Calculated properties

Crystal & Space group & System & Method & Remark & Result \\
\hline
amorphous SiO2 with 4.1 OH per nm² & - & bis(cyclopentadienyl)dihydridomolybdenum adsorbed on a full inhibitor layer of bis(dimethylamino)dimethylsilane (bound by SiMe2(NMe2)2 + H* → SiC4H12N* + C2H7N; 2.1 per nm²), 1.45 nm² cell & r²SCAN+rVV10 & one patch of a glass that a learned potential made; the slab has a lower form & shortest distance from the molecule's C to an inhibitor's H 2.49 Å; height of the precursor's Mo above the undisturbed layer's top heavy atom 1.0 Å; net Bader charge of the adsorbed molecule 0.00 e \\
4H-silicon carbide & P63mc, no. 186 & interstitial N atom next to an interstitial N atom, 4H polytype, charge 0, on the C site with 4 Si at 1.89 Å, atom: N with 1 C at 1.43 Å and 2 Si at 1.65 to 1.70 Å, part of the defect & r2SCAN & - & Bader charge of N (ground state) -1.97 e \\